Within r2SCAN+rVV10 with HSE06 band edges, a film of orthorhombic Ca₂Sn(100) on hexagonal GaN(101̄0) is found to have a valence offset (film less substrate) of 2.41 eV and a conduction offset (film less substrate) of -0.408 eV.

F-43m ZnS(110) on Pnma CaSnO3(100), fit 2 was studied in r2SCAN+rVV10 with HSE06 band edges, where its valence offset (film less substrate) equals 2.19 eV and its conduction offset (film less substrate) equals 1.39 eV.

a film of cubic KCl(100) on trigonal SnS₂(0001) was studied in r2SCAN+rVV10 with HSE06 band edges, where its valence offset (film less substrate) equals 0.0874 eV and its conduction offset (film less substrate) equals 4.40 eV.

a film of matlockite-type NdOCl(001) on tetragonal Ba₂OTe(001) was studied in r2SCAN+rVV10 with HSE06 band edges (remark: 4f levels left out), where its valence offset (film less substrate) equals -3.51 eV and its conduction offset (film less substrate) equals 0.00848 eV.

Within r2SCAN+rVV10 with HSE06 band edges, a film of cubic NaCl(100) on defect chalcopyrite ZnIn₂Se₄(001), coincidence cell 2 is found to have a valence offset (film less substrate) of -2.95 eV and a conduction offset (film less substrate) of 1.92 eV.

Within r2SCAN+rVV10 with HSE06 band edges, a film of rhombohedral CdCl₂(0001) on rhombohedral Sb₂Te₂Se(0001) is found to have a valence offset (film less substrate) of -4.08 eV and a conduction offset (film less substrate) of 0.572 eV.

a film of cubic SrF₂(110) on orthorhombic Ca₂SnO₄(010) was studied in r2SCAN+rVV10 with HSE06 band edges, where its valence offset (film less substrate) equals -2.64 eV and its conduction offset (film less substrate) equals 1.96 eV.

Within r2SCAN+rVV10 with HSE06 band edges, a film of TiO₂(110) (P4₂/mnm) on cubic ZrO₂(110) is found to have a valence offset (film less substrate) of 0.248 eV and a conduction offset (film less substrate) of -1.37 eV.

a film of cubic In₂O₃(100) on HfO₂(001) (Pbca) was studied in r2SCAN+rVV10 with HSE06 band edges, where its valence offset (film less substrate) equals 0.750 eV and its conduction offset (film less substrate) equals -2.66 eV.

a film of cubic CdF₂(110) on cubic CdTe(110) was studied in r2SCAN+rVV10 with HSE06 band edges, where its valence offset (film less substrate) equals -4.14 eV and its conduction offset (film less substrate) equals -0.203 eV.

R-3m KPrS2(0001) on P63/mmc MoSe2(0001) was studied in r2SCAN+rVV10 with HSE06 band edges (remark: 4f levels left out), where its valence offset (film less substrate) equals 0.685 eV and its conduction offset (film less substrate) equals 2.36 eV.

a film of trigonal SnS₂(0001) on cubic ZnTe(110) was studied in r2SCAN+rVV10 with HSE06 band edges, where its valence offset (film less substrate) equals -1.78 eV and its conduction offset (film less substrate) equals -1.53 eV.

a film of cubic Ge(100) on cubic IrP₃(100) was studied in r2SCAN+rVV10 with HSE06 band edges, where its valence offset (film less substrate) equals -0.630 eV and its conduction offset (film less substrate) equals -0.655 eV.

Within r2SCAN+rVV10 with HSE06 band edges, Ia-3 Y2O3(110) on I-42d CuAlS2(110) is found to have a valence offset (film less substrate) of -2.80 eV and a conduction offset (film less substrate) of -0.257 eV.

Within r2SCAN+rVV10 with HSE06 band edges, a film of wurtzite-derived Zn₂PN₃(100) on hexagonal GaN(101̄0) is found to have a valence offset (film less substrate) of 0.148 eV and a conduction offset (film less substrate) of 1.16 eV.

a film of trigonal GeO₂(101̄0) on monoclinic NiPS₃(001) was studied in r2SCAN+rVV10 with HSE06 band edges, where its valence offset (film less substrate) equals -2.78 eV and its conduction offset (film less substrate) equals -0.342 eV.